DD-PBE0 on HSE06 geometries predicts that a Ca–Cl defect pair (Ca_Al–Cl_O) in alpha-aluminum oxide (charge +2, spin 1, about C1 symmetry, nucleus: Al with 6 O at 1.78 to 2.24 Å, 2.24 Å from the atom with the most spin) (remark: the isotropic part lacks core polarization) has an isotropic ²⁷Al HFCC of -11.8 MHz and a b(²⁷Al) = (A∥ − A_iso)/2 of 0.25 MHz.